Calculated properties

Q: What does PBE give for the H3CO–Si–CH2–Si–H dimer under +1.5% strain?
A: The strain and crowding energy is 0.19 eV per dimer and the ionisation energy is 3.58 eV.

Task: estimate the r2SCAN result for Ge2 In1 Ir1 La1 (space group P4/nmm, no. 129).
Answer: formation energy -0.71 eV per atom

Task: estimate the r2SCAN result for Cu1 Ni1 Pt7 V1 (space group Pm, no. 6).
Answer: density 17.70 g/cm³, energy above competing phases 82 meV/atom, cohesive energy 5.54 eV/atom and states at Fermi level 0.77 per eV per atom

Q: What does r2SCAN give for F6 Lu1 Y1 (space group P-6, no. 174)?
A: The net magnetic moment is 0.00 μB per atom.

Task: estimate the r2SCAN result for Sr2MgGe2O7 melilite.
Answer: net magnetic moment 0.00 μB per atom

Q: What does r2SCAN give for beryllium-doped BAs with a dopant concentration of 10^19.7 cm⁻³, grown at 725 °C and anion share 0.6 (remark: an upper limit)?
A: The log10 of the compensating charge per cm³ is 12.

Q: What does r2SCAN+rVV10 give for NaBiF6 (space group R-3)?
A: The calculated band gap is 3.85 eV.

Task: estimate the r2SCAN+rVV10 result for BaAuH (space group P63/mmc).
Answer: volume 22.2 Å³ per atom

Task: estimate the r2SCAN+rVV10 result for Ac4Rh3P (space group Pm-3m).
Answer: formation energy -0.81 eV per atom

Q: What does r2SCAN+rVV10 give for Cl3 Cs1 (space group Pnma, no. 62)?
A: The formation energy is -1.33 eV per atom.

Task: estimate the PBE result for the (111) face of Be1 Ir1 (space group Cmcm, no. 63).
Answer: work function 5.22 eV

Q: What does r2SCAN give for Al1 Ge3 Na1 O8 (space group P1, no. 1)?
A: The density is 4.94 g/cm³ and the cohesive energy is 5.14 eV/atom.